First-principles data

the reaction Ru(CH2CHCH2)2(cod)(g) + 3 CH3CH(CH3)OH(g) → Ru(s) + 3 CH3C(CH3)O(g) + 14/3 CH3CHCH2(g) (cod: 1,5-cyclooctadiene) was studied in r2SCAN+rVV10//rev-vdW-DF2 (remark: this method missed its lab check, putting depositions too far uphill), where its electronic reaction energy ΔE_r equals 1.11 eV, its Gibbs free energy of reaction at 200 °C and 1 bar partial pressure of each gas equals -3.22 eV, its Gibbs free energy of reaction at 300 °C and 1 bar partial pressure of each gas equals -4.03 eV and its Gibbs free energy of reaction at 400 °C and 1 bar partial pressure of each gas equals -4.84 eV.
the reaction 3 AlH3(N(CH3)3)(g) + 2 MoOF4(g) → Mo(s) + MoO2F2(g) + 3 AlHF2(g) + 3 N(CH3)3(g) + 3 H2(g) was studied in RPBE//rev-vdW-DF2 (remark: this method missed its lab check, putting depositions too far uphill), where its electronic reaction energy ΔE_r equals -5.06 eV, its Gibbs free energy of reaction at 200 °C and 1 bar partial pressure of each gas equals -8.69 eV, its Gibbs free energy of reaction at 300 °C and 1 bar partial pressure of each gas equals -9.38 eV and its Gibbs free energy of reaction at 400 °C and 1 bar partial pressure of each gas equals -10.08 eV.
Within r2SCAN+rVV10//rev-vdW-DF2, the reaction 1/2 [CoCl2]2(g) + 8 SiH2Cl2(g) → CoSi2(s) + 6 SiHCl3(g) + 5 H2(g) (remark: this method missed its lab check, putting depositions too far uphill) is found to have an electronic reaction energy ΔE_r of -3.73 eV, a Gibbs free energy of reaction at 200 °C and 1 bar partial pressure of each gas of -4.55 eV, a Gibbs free energy of reaction at 300 °C and 1 bar partial pressure of each gas of -4.68 eV and a Gibbs free energy of reaction at 400 °C and 1 bar partial pressure of each gas of -4.83 eV.
the reaction 1/2 [RhCl(CO)2]2(g) + 1/3 NH3(g) → Rh(s) + 2 CO(g) + 1/6 N2(g) + HCl(g) was studied in r2SCAN+rVV10//rev-vdW-DF2 (remark: this method missed its lab check, putting depositions too far uphill), where its electronic reaction energy ΔE_r equals 2.08 eV, its Gibbs free energy of reaction at 200 °C and 1 bar partial pressure of each gas equals 0.33 eV, its Gibbs free energy of reaction at 300 °C and 1 bar partial pressure of each gas equals 0.01 eV and its Gibbs free energy of reaction at 400 °C and 1 bar partial pressure of each gas equals -0.30 eV.
Within r2SCAN+rVV10//rev-vdW-DF2, the reaction Ti(N(CH3)2)3Cp(g) + 2 SiHCl3(g) + 3 H2(g) → TiSi2(s) + 3 CH3NCH2(g) + 5/2 C2H4(g) + 6 HCl(g) (remark: this method missed its lab check, putting depositions too far uphill) is found to have an electronic reaction energy ΔE_r of 9.38 eV, a Gibbs free energy of reaction at 200 °C and 1 bar partial pressure of each gas of 4.94 eV, a Gibbs free energy of reaction at 300 °C and 1 bar partial pressure of each gas of 4.06 eV and a Gibbs free energy of reaction at 400 °C and 1 bar partial pressure of each gas of 3.20 eV.
Within r2SCAN+rVV10//rev-vdW-DF2, the reaction Ir(Me-amd)(CO)2(g) + 1/4 O2(g) → Ir(s) + CH3NC(CH3)NCH2(g) + 2 CO(g) + 1/2 H2O(g) (Me-amd: N,N'-dimethylacetamidinate) (remark: this method missed its lab check, putting depositions too far uphill) is found to have an electronic reaction energy ΔE_r of 1.48 eV, a Gibbs free energy of reaction at 200 °C and 1 bar partial pressure of each gas of -0.22 eV, a Gibbs free energy of reaction at 300 °C and 1 bar partial pressure of each gas of -0.54 eV and a Gibbs free energy of reaction at 400 °C and 1 bar partial pressure of each gas of -0.85 eV.
the reaction Ru(chd)(CO)3(g) + 2 [Al(CH3)2Cl]2(g) → RuAl2(s) + 2 Al(CH3)Cl2(g) + chd(g) + 3 CO(g) + 6 CH3(g) (chd: 1,3-cyclohexadiene) was studied in rev-vdW-DF2 (remark: this method missed its lab check, putting depositions too far uphill), where its electronic reaction energy ΔE_r equals 14.42 eV, its Gibbs free energy of reaction at 200 °C and 1 bar partial pressure of each gas equals 7.29 eV, its Gibbs free energy of reaction at 300 °C and 1 bar partial pressure of each gas equals 5.99 eV and its Gibbs free energy of reaction at 400 °C and 1 bar partial pressure of each gas equals 4.70 eV.
the reaction 2 Ni(tmeda)Cl2(g) + SiH4(g) → Ni2Si(s) + 2 tmeda(g) + 4 HCl(g) (tmeda: tetramethylethylenediamine) was studied in r2SCAN+rVV10//rev-vdW-DF2 (remark: this method missed its lab check, putting depositions too far uphill), where its electronic reaction energy ΔE_r equals 1.04 eV, its Gibbs free energy of reaction at 200 °C and 1 bar partial pressure of each gas equals -1.49 eV, its Gibbs free energy of reaction at 300 °C and 1 bar partial pressure of each gas equals -1.96 eV and its Gibbs free energy of reaction at 400 °C and 1 bar partial pressure of each gas equals -2.43 eV.
Within optB88-vdW//rev-vdW-DF2, the reaction Al(CH3CH(CH2)CH3)3(g) + Co(acac)2(g) → CoAl(s) + 3 CH3C(CH2)CH3(g) + 2 CH3CCH(g) + 4 CO(g) + 9/2 H2(g) (acac: acetylacetonate) (remark: this method missed its lab check, putting depositions too far uphill) is found to have an electronic reaction energy ΔE_r of 10.11 eV, a Gibbs free energy of reaction at 200 °C and 1 bar partial pressure of each gas of 0.40 eV, a Gibbs free energy of reaction at 300 °C and 1 bar partial pressure of each gas of -1.30 eV and a Gibbs free energy of reaction at 400 °C and 1 bar partial pressure of each gas of -3.01 eV.
the reaction 5 Al(C2H5)3(g) + 4 Ti(CH3)Cl3(g) → TiAl(s) + 4 Al(C2H5)2(CH3)(g) + 3 TiCl4(g) + 7/2 C2H4(g) + 7/2 C2H6(g) was studied in optB88-vdW//rev-vdW-DF2 (remark: this method missed its lab check, putting depositions too far uphill), where its electronic reaction energy ΔE_r equals -0.11 eV, its Gibbs free energy of reaction at 200 °C and 1 bar partial pressure of each gas equals -3.22 eV, its Gibbs free energy of reaction at 300 °C and 1 bar partial pressure of each gas equals -3.84 eV and its Gibbs free energy of reaction at 400 °C and 1 bar partial pressure of each gas equals -4.44 eV.
Within r2SCAN+rVV10//rev-vdW-DF2, the reaction Mo((CH3)3CN)2(N(CH3)2)2(g) + 2 SiCl4(g) + 5 H2(g) → MoSi2(s) + 2 CH3C(CH2)CH3(g) + 2 CH3NCH2(g) + 8 HCl(g) + 2 NH3(g) (remark: this method missed its lab check, putting depositions too far uphill) is found to have an electronic reaction energy ΔE_r of 7.19 eV, a Gibbs free energy of reaction at 200 °C and 1 bar partial pressure of each gas of 2.35 eV, a Gibbs free energy of reaction at 300 °C and 1 bar partial pressure of each gas of 1.37 eV and a Gibbs free energy of reaction at 400 °C and 1 bar partial pressure of each gas of 0.40 eV.
Within rev-vdW-DF2, the reaction 5/2 Mo(s) + CH3OH(g) → Mo2C(s) + 1/2 MoO2(s) + 2 H2(g) (remark: not checked against measurements) is found to have an electronic reaction energy ΔE_r of -1.41 eV, a Gibbs free energy of reaction at 200 °C and 1 bar partial pressure of each gas of -2.13 eV, a Gibbs free energy of reaction at 300 °C and 1 bar partial pressure of each gas of -2.19 eV and a Gibbs free energy of reaction at 400 °C and 1 bar partial pressure of each gas of -2.26 eV.